Computed values

With PBEsol, we obtain for ZnSnO3 in R32 a lattice constant a of 5.278 Å and a lattice constant c of 14.22 Å.